With PET-MAD-S 1.6+D3(BJ) (machine-learned potential), we obtain for HfZrTi2S8 (space group P3m1) (+4.5% biaxial strain in the (0001) plane, other dimensions held) a strain-induced change in total energy of 40.92 meV/atom and an average in-plane stress (σ_xx + σ_yy)/2 (tensile > 0) of 6.323 GPa. Calculations on MnS (space group R-3m) (on the lattice of MnSe) with LDA yield a highest spin moment of any atom of 4.252 Bohr magnetons. In the lab, unstrained MnS (α, Fm-3m) shows an ordered moment of 5 μB (for Mn, low temperature, neutron diffraction). With PET-OMat-S (machine-learned potential), we obtain for Pd4SiGe3 (space group Pm) an average volume per atom of 16.2 Å³ per atom. Calculations on CdSnSiGeO7 (space group P1) (+1.2% uniaxial strain along [010]) with r2SCAN yield a lattice parameter a of 4.738 angstrom, a cell length b of 5.552 angstrom, a c of 5.506 angstrom, a theoretical density of 5.347 g/cc, a ⟨d_NN⟩ of 1.759 angstrom and a shortest O nearest-neighbour distance of 1.612 angstrom. With MACE-MPA-0 (machine-learned potential), we obtain for ZnNi (space group R-3m) a formation enthalpy of -0.14 eV atom⁻¹. With rigid-ion Morse (force field), we obtain for TiZrSr2O6 (space group P4/mcc) a transverse elastic wave velocity in the polycrystal of 4.278 km s⁻¹ and a Debye temperature from elastic wave velocities of 599.5 K. With PBEsol, we obtain for In2CuAsS2 (space group I-4m2) (lattice parameters set to CuIn2SbS2 values) (remark: doubtful: differences from other cells or methods may come from unequal k-meshes, smearings or other settings) a frequency of the lowest Γ-point optical mode (negative values denote imaginary frequencies) of 51.24 1/cm. Calculations on AlIn2SbAs2 (space group Imm2) with revTPSS yield a computed E_g^dir of 0.339 eV.